Hf2SSe3 (P-3m1), sheet, 1 layer; PBE+D3(BJ); formation energy: -1.32 eV per atom